| crystal | symmetry | case | functional | remark | lowest stable charge state [e] |
|---|---|---|---|---|---|
| monoclinic ZrO2 | P21/c | Sr-on-Zr substitution (Sr_Zr) | HSE06 hybrid DFT | shallow levels aren't counted | -2 |
| monoclinic HfO2 | - | In–Ba defect pair (In_Hf–Ba_Hf) | HSE06 hybrid DFT | shallow levels aren't counted | -3 |